| formula | system | functional | remark | reaction threshold energy from thermochemistry at 0 K [eV] |
|---|---|---|---|---|
| gas-phase dissociative ionization e⁻ + SiF3(OMe) → SiF3 + OCH3⁺ (rearranged) + 2 e⁻ | - | r2SCAN-D4//ωB97X-D3(BJ) | not checked against measurements | 12.48 |
| the gas-phase dissociative electron attachment e⁻ + Ge(SiH3)4 → Ge(SiH3)3 + SiH3⁻ | - | r2SCAN-D4//ωB97X-D3(BJ) | not checked against measurements | 1.52 |
| appearance of Cl⁺ from gaseous Hf(SiH3)Cl3 under electron impact (co-products: Hf(SiH3)Cl2 + 2 e⁻) | - | r2SCAN-D4//ωB97X-D3(BJ) | not checked against measurements | 18.50 |
| gas-phase dissociative electron attachment e⁻ + IrCp(C2Me2)(CO) → IrCp(CO)⁻ + MeC≡CMe | C2Me2: 2-butyne | r2SCAN-D4//ωB97X-D3(BJ) | not checked against measurements | 0.95 |
| fragmentation of an isolated SiCl(NH2)3 molecule into SiCl(NH2)2⁻ and NH2 upon electron attachment | - | ωB97M-V//ωB97X-D3(BJ) | not checked against measurements | 3.17 |
| appearance of H⁺ from gaseous NH2Br under electron impact (co-products: NHBr + 2 e⁻) | - | ωB97M-V//ωB97X-D3(BJ) | not checked against measurements | 17.42 |
| dissociative electron ionisation of an isolated NS molecule (products: N, S⁺, 2 e⁻) | - | ωB97M-V//ωB97X-D3(BJ) | not checked against measurements | 15.27 |
| gas-phase dissociative ionization e⁻ + SrMe → Sr + CH3⁺ + 2 e⁻ | - | r2SCAN-D4//ωB97X-D3(BJ) | not checked against measurements | 11.75 |
| the gas-phase dissociative electron attachment e⁻ + AsH(OMe) → AsH + OCH3⁻ | - | r2SCAN-D4//ωB97X-D3(BJ) | not checked against measurements | 1.26 |
| appearance of F⁺ from gaseous GaF(NH2) under electron impact (co-products: Ga(NH2) + 2 e⁻) | - | PBE0-D3(BJ)//ωB97X-D3(BJ) | not checked against measurements | 20.90 |
| the gas-phase dissociative electron attachment e⁻ + MgCp(NHMe) → Mg(NHMe)⁻ + Cp | - | B2GP-PLYP-D3(BJ)//ωB97X-D3(BJ) | not checked against measurements | 2.59 |
| gas-phase dissociative ionization e⁻ + NHSiMe3 → (CH3)2SiNH⁺ + CH3 + 2 e⁻ | parent molecule: trimethylsilylaminyl radical | ωB97M-V//ωB97X-D3(BJ) | not checked against measurements | 10.04 |